According to r2SCAN, the carbon–selenium complex (CAs–SeAs) in zinc blende gallium monoarsenide (F-43m, No. 216) (charge 0, Cs symmetry, local vibrational mode: the highest of 3, mainly a stretch of Ga-C) has a harmonic vibrational frequency of 585 cm^-1, a harmonic frequency calculated in the 64-atom host supercell with one k-point of 575 cm^-1 and an ω_harm (¹²C → ¹³C at the defect's C) of 563 cm^-1.
According to transition-state theory on r2SCAN+rVV10, a single Cu adatom on Al(111) with Zr in a quarter of its top layer (remark: not checked against measurements; the adatom is metastable, as it's lower once it enters or rearranges the surface; the added element's arrangement is assumed; only a scale, as the barrier is under 3 kT) has an adatom hop rate per path along the easy diffusion direction at 400 °C of 2.7e+11 s⁻¹.
According to binary-encounter-Bethe (BEB) theory on G0W0 levels//ωB97X-D3(BJ), gaseous CClBr2 (name: dibromochloromethyl radical) (remark: this method missed its lab check) has a total electron ionization (EI) cross-section maximum of 13.7 Å².
At the r2SCAN on r2SCAN+rVV10 geometries level, an N atom (bonded to 2 H, and to 2 Cu of the surface) of intact adsorbed NH2 on bare Cu(100) (coverage 0.99 per nm²) shows a N Bader charge (ground state) of -1.25 e, a q_Bader(N) with the core hole (hole charge included) of -1.22 e and a ΔN_Bader of the adsorbate (core-hole state minus ground state, overestimates charge transfer) of 0.53.